At the DFT-r2SCAN level, Hf4PdC3 [R-3m] shows a R(450 nm) of 43 %, a R(550 nm) of 46 %, a R(633 nm) of 51 % and a R(650 nm) of 52 %.
At the DFT-r2SCAN level, the niobium nickel antimonide NbNi₆Sb [Pmm2] shows a R(450 nm) of 59 %, a R(550 nm) of 59 %, a R(633 nm) of 58 % and a R(650 nm) of 58 %.
At the r2SCAN+rVV10 level, the gold tin arsenide AuSn₄As₃ [R3m] shows a R(450 nm) of 41 %, a R(550 nm) of 40 %, a R(633 nm) of 41 % and a R(650 nm) of 40 %.
According to DFT-r2SCAN, Hf4NbIr3 [I4/mmm] has a R(450 nm) of 56 %, a R(550 nm) of 59 %, a R(633 nm) of 56 % and a R(650 nm) of 56 %.
At the DFT-r2SCAN level, the W-Cr-Al compound WCr₂Al [Fm3̄m] shows a R(450 nm) of 60 %, a R(550 nm) of 49 %, a R(633 nm) of 48 % and a R(650 nm) of 48 %.
According to DFT-r2SCAN, the Ni-Cu-Al compound NiCu₅Al₆ [Cmmm] has a R(450 nm) of 70 %, a R(550 nm) of 70 %, a R(633 nm) of 69 % and a R(650 nm) of 69 %.
At the DFT-r2SCAN level, CoNiAl2 [P4/mmm] shows a R(450 nm) of 41 %, a R(550 nm) of 40 %, a R(633 nm) of 43 % and a R(650 nm) of 44 %.
At the DFT-r2SCAN level, the Sr-Mg-Ag compound SrMg₁₀Ag₂ [Fmmm] shows a R(450 nm) of 79 %, a R(550 nm) of 79 %, a R(633 nm) of 79 % and a R(650 nm) of 79 %.
According to DFT-r2SCAN, Mo3NiRh4 [I4/mmm] has a R(450 nm) of 69 %, a R(550 nm) of 68 %, a R(633 nm) of 67 % and a R(650 nm) of 67 %.
At the DFT-r2SCAN level, the Mg-Ni-Rh-In compound Mg₃NiRh₂In₃ [P6̄2m] shows a R(450 nm) of 50 %, a R(550 nm) of 56 %, a R(633 nm) of 62 % and a R(650 nm) of 62 %.
At the DFT-r2SCAN level, the Ca-Mg-In compound CaMg₄In₂ [P4₂/mnm] shows a R(450 nm) of 70 %, a R(550 nm) of 70 %, a R(633 nm) of 67 % and a R(650 nm) of 68 %.
At the DFT-r2SCAN level, the Ba-Pt-Au compound Ba₂Pt₅Au₁₂ [R3̄m] shows a R(450 nm) of 51 %, a R(550 nm) of 50 %, a R(633 nm) of 55 % and a R(650 nm) of 55 %.
According to DFT-r2SCAN, the rhodium zinc germanide Rh₃Zn₂Ge [P3̄m1] has a R(450 nm) of 49 %, a R(550 nm) of 51 %, a R(633 nm) of 48 % and a R(650 nm) of 48 %.
According to DFT-r2SCAN, the Y-Ni-In-Sn compound Y₄Ni₂InSn₄ [C2/m] has a R(450 nm) of 48 %, a R(550 nm) of 50 %, a R(633 nm) of 51 % and a R(650 nm) of 51 %.
According to DFT-r2SCAN, the Y-Sc compound Y₅Sc₄ [P6₃/mcm] has a R(450 nm) of 55 %, a R(550 nm) of 56 %, a R(633 nm) of 54 % and a R(650 nm) of 53 %.
According to DFT-r2SCAN, the Sr-Mg-Al compound SrMg₁₁Al [C2/m] has a R(450 nm) of 84 %, a R(550 nm) of 83 %, a R(633 nm) of 83 % and a R(650 nm) of 83 %.
According to DFT-r2SCAN, SrPt3Si [C2/m] has a R(450 nm) of 49 %, a R(550 nm) of 55 %, a R(633 nm) of 56 % and a R(650 nm) of 57 %.
According to DFT-r2SCAN, the Nb-W-Ir compound NbW₄Ir₅ [P4/mmm] has a R(450 nm) of 58 %, a R(550 nm) of 57 %, a R(633 nm) of 57 % and a R(650 nm) of 56 %.
At the r2SCAN+rVV10 level, CuIn₃As₂Se₂ [P4̄m2] shows a R(450 nm) of 32 %, a R(550 nm) of 33 %, a R(633 nm) of 31 % and a R(650 nm) of 31 %.
At the DFT-r2SCAN level, the Y-Zr-Ga compound YZrGa₆ [P4/mmm] shows a R(450 nm) of 67 %, a R(550 nm) of 62 %, a R(633 nm) of 63 % and a R(650 nm) of 62 %.
At the DFT-r2SCAN level, the Sr-Ag-Sn compound SrAgSn₄ [P2₁/m] shows a R(450 nm) of 69 %, a R(550 nm) of 72 %, a R(633 nm) of 74 % and a R(650 nm) of 74 %.
At the DFT-r2SCAN level, Y6Zn5In [Immm] shows a R(450 nm) of 51 %, a R(550 nm) of 51 %, a R(633 nm) of 51 % and a R(650 nm) of 51 %.
According to DFT-r2SCAN, the La-Fe-Ni compound LaFe₂Ni₃ [P6/mmm] has a R(450 nm) of 60 %, a R(550 nm) of 57 %, a R(633 nm) of 59 % and a R(650 nm) of 60 %.
According to DFT-r2SCAN, La4Pd2O [I4/mmm] has a R(450 nm) of 36 %, a R(550 nm) of 49 %, a R(633 nm) of 49 % and a R(650 nm) of 50 %.
At the DFT-r2SCAN level, Zr6Al2P [P-62m] shows a R(450 nm) of 41 %, a R(550 nm) of 48 %, a R(633 nm) of 57 % and a R(650 nm) of 57 %.
At the DFT-r2SCAN level, V4Rh5In [P4/mmm] shows a R(450 nm) of 63 %, a R(550 nm) of 64 %, a R(633 nm) of 62 % and a R(650 nm) of 62 %.
At the DFT-r2SCAN level, the Ca-Ag compound Ca₅Ag₃ [P6₃/mcm] shows a R(450 nm) of 70 %, a R(550 nm) of 78 %, a R(633 nm) of 81 % and a R(650 nm) of 80 %.
At the DFT-r2SCAN level, the Sr-Pd-Zn-Al compound Sr₂Pd₂ZnAl [Ibam] shows a R(450 nm) of 52 %, a R(550 nm) of 65 %, a R(633 nm) of 72 % and a R(650 nm) of 71 %.
According to DFT-r2SCAN, the Mg-Ga compound MgGa₅ [C2/m] has a R(450 nm) of 87 %, a R(550 nm) of 88 %, a R(633 nm) of 86 % and a R(650 nm) of 86 %.
At the DFT-r2SCAN level, Sr2Pd3Ga5 [Ibam] shows a R(450 nm) of 51 %, a R(550 nm) of 61 %, a R(633 nm) of 69 % and a R(650 nm) of 70 %.
At the DFT-r2SCAN level, ordered YSe₀.₇₅S₀.₂₅ [Pm3̄m] shows a R(450 nm) of 25 %, a R(550 nm) of 67 %, a R(633 nm) of 81 % and a R(650 nm) of 83 %.
According to DFT-r2SCAN, the Cu-Ag compound Cu₅Ag₂ [C2/m] has a R(450 nm) of 58 %, a R(550 nm) of 68 %, a R(633 nm) of 77 % and a R(650 nm) of 80 %.